BiAgSe2 (P4/mmm); PBE (remark: doubtful); mean Fermi velocity: 3.638 10⁵ m/s